At the r2SCAN+rVV10 level, cubic CaSe(100) on cubic BP(110) shows an interface separation energy of 0.327 J/m², a smallest cross-interface atomic separation of 3.20 angstrom and a dipole-induced potential shift at the interface of -0.414 eV.
According to r2SCAN, the (102) surface of BaZnAsF [P4/nmm] has a surface formation energy of 0.49 J/m².
At the HSE06 with r2SCAN's spin-orbit shift level, the MoₓW₁₋ₓTe₂ (x = 0.25)/HfSe₂ vdW heterojunction (remark: unreliable, as it has next to no gap) shows a theoretical band gap of HfSe₂ of 1.13 eV and a theoretical band gap of Mo₀.₂₅W₀.₇₅Te₂ of 1.22 eV.
At the r2SCAN+rVV10 with HSE06 band edges level, cubic SrTl(100)/orthorhombic BaZnOS(010) (remark: this method failed a lab check: a barrier's change between two metals on one substrate) shows a Schottky barrier to the conduction band of 0.0710 eV and a Schottky barrier to the valence band of 3.31 eV.